Simulation summary

AM05 gives monoclinic ordered Sc2Te2.5Se0.5 (C2, #5) a theoretical E_gap of 0.3 eV.

optB88-vdW gives MgHg2ZnTe4 (P3m1) a theoretical E_gap of 0.2 eV.